Computed values

Task: estimate the PBEsol result for the AgCu3O2(110) surface (space group Cmce, #64) (8.8 Å thick film) (remark: doubtful: the cells may differ in a second way, such as a distortion that only some of them made, so their differences needn't come from the stated change).
Answer: valence band maximum below the vacuum level 5.32 eV

Q: What does PBE+D3(BJ) give for Pb substituting for In (site 4 of 4) in In4Se3S (space group P3m1) (under +1% of biaxial strain in the (0001) plane, 25% Pb)?
A: The unit-cell parameter a is 4.035 Å, the c lattice constant is 16.23 Å, the average of the 4 shortest interatomic distances from the doping site is 2.927 Å and the relative change in volume per atom is -1.628 %.

Q: What does LDA give for Li_i⁰ in lithium zinc thiophosphate (space group I-4, #82) (35-atom host supercell, chemical potentials taken from the elemental phases)?
A: The E_f is -0.56 eV.

Task: estimate the PBEsol result for the HgMnSSe(11-20) surface (space group P3m1, #156) (4.1 Å thick film).
Answer: valence band maximum below the vacuum level 4.95 eV

Q: What does PBE+D2 give for As_Se (next to 3 Sb) in a sheet of GeSb2Se4 (in-plane strain εxx = εyy = +2.4%, 25% As) (remark: doubtful)?
A: The WF is 5.73 eV.

Q: What does r2SCAN give for Ar_i⁰ in strontium selenogallate (space group Cccm, #66) (28-atom host supercell, chemical potentials taken from the elemental phases)?
A: The E_f is 0.64 eV.

Task: estimate the r2SCAN result for ZrRuSi (space group P-62m) (remark: doubtful: it includes the strain energy of another functional's geometry).
Answer: formation energy -0.99 eV atom⁻¹

Q: What does MACE-MPA-0 (machine-learned potential) give for O_i⁰ in ordered LiTa0.5Nb0.5O3 (space group R3, #146) (40-atom host supercell, chemical potentials taken from the elemental phases)?
A: The E_f is 1.69 eV.

Q: What does optB86b-vdW give for a nanosheet of ordered ZrSe1.5S0.5 (space group Cm, #8) (1L nanosheet)?
A: The calculated E_gap is 0.41 eV.

Task: estimate the r2SCAN result for the (10-10) surface of Zr2AlN (space group P63/mmc) (5.6 Å film).
Answer: WF 4.13 eV

Task: estimate the PBE result for Co2Li4MnP4V (space group I-42m, #121).
Answer: net magnetization 0.18 μ_B/atom

Task: estimate the WC result for Pb_Li in lithium hydride (space group R-3m, #166) (-2.4% biaxial strain in the (111) plane, 1/16 doping) (remark: doubtful: it includes the strain energy of another functional's geometry).
Answer: substitution energy E_sub 4.79 eV

Q: What does LDA give for B4MgTi (space group P6/mmm, #191)?
A: The formation energy is -0.63 eV atom⁻¹.

Task: estimate the PBE result for BeZn3O4 (space group Cm).
Answer: calculated maximum gap around the Fermi energy 1.365 eV and calculated E_LUMO − E_HOMO 1.365 eV

Task: estimate the PBEsol result for the (111) surface of Sn (space group Fm-3m) (8.4 Å film).
Answer: mean density of states in a window of roughly ±0.2 eV centred on EF 0.585 states/eV per atom

Task: estimate the PET-OMAD-S (machine-learned potential) result for the (10-10) surface of TaCu (space group R-3m) (4.8 Å film).
Answer: E_surf 1.96 J/m²

Task: estimate the RPBE result for Co_Li⁰ in CoH5LiSc (space group P4/nmm, #129) (32-atom host supercell, chemical potentials taken from the elemental phases) (remark: doubtful: it includes the strain energy of another functional's geometry).
Answer: E_f 2.55 eV

Q: What does PBE give for the (010) surface of HfTi3N4 (space group C2/m) (6.1 Å film)?
A: The WF is 3.26 eV.

Task: estimate the PBE+D3(BJ) result for W_Mo (next to 6 Te) in MoSeTe (space group P-6m2, #187) (1 in every 8 substituted).
Answer: unit-cell parameter a 3.380 Å, c lattice constant 13.18 Å, average of the 6 shortest interatomic distances from the doping site 2.700 Å and relative change in volume per atom 0.068 %

Task: estimate the r2SCAN result for ordered W0.5Mo0.5Si2 (space group P4/mmm, #123).
Answer: formation energy -0.38 eV atom⁻¹

Q: What does PBE+D4 give for zincblende indium monophosphide (space group F-43m, #216)?
A: The longitudinal sound speed in the polycrystalline material is 4.756 km/s, the aggregate shear-wave velocity VS is 2.569 km/s and the θD^el is 289.8 K.
Measurements on it find a longitudinal speed of sound of 5.13 km/s, a transverse speed of sound of 3.1 km/s (zincblende, 300 K) and a Debye temperature of 321 K.

Task: estimate the PW91 result for PbSeO3 (space group P21/m).
Answer: calculated smallest direct gap 2.800 eV
When it is measured, the band gap is 3.17 eV.

Q: What does r2SCAN give for PdSn4 (space group Ccce, #68)?
A: The mean density of states in a window of roughly ±0.2 eV centred on EF is 0.318 states/eV per atom.

Q: What does rev-vdW-DF2 give for GST-124 (space group R3m, #160)?
A: The atomic volume is 31.2 Å^3/atom.

Q: What does PBE give for the O4TiW(100) surface (space group Cmmm, #65) (6.7 Å thick film)?
A: The calculated E_gap is 0.00 eV.

Q: What does r2SCAN give for V_In⁰ in InNa3O2 (space group Pmmm, #47) (calculated in a cell of 24 atoms)?
A: The average outward movement of the atoms coordinating the defect site is 0.197 Å and the maximum host-atom displacement is 0.444 Å.

Q: What does PBEsol give for V_C⁰ (site 4 of 6) in C2HfSi (space group P3m1, #156) (36-atom host supercell, chemical potentials taken from the elemental phases)?
A: The E_f is 1.53 eV.

Task: estimate the revPBE+D3(BJ) result for Sn_Al (4-fold site) in sillimanite (Al2O5Si) (1 in every 8 substituted).
Answer: total spin magnetic moment of the cell 1 Bohr magnetons and largest local magnetic moment (spin contribution) 0.639 Bohr magnetons

Task: estimate the HSE06@PBE result for a (111)-oriented slab of dirubidium sulfide (t ≈ 9 Å, outermost Rb atoms replaced with Na).
Answer: calculated E_gap 2.52 eV

Q: What does PBE+D3(BJ) give for a nanosheet of ordered HfNCl0.5Br0.5 (space group R3m, #160) (1L nanosheet)?
A: The cleavage energy is 0.30 J/m².

Q: What does r2SCAN give for a nanosheet of AsSbSeTe2 (space group R3m, #160) (3-layer) (remark: doubtful)?
A: The conduction band minimum below the vacuum level is 4.17 eV.

Task: estimate the LDA result for N3NbTa2 (space group P-6, #174).
Answer: mean density of states in a window of roughly ±0.4 eV centred on EF 0.125 states/eV per atom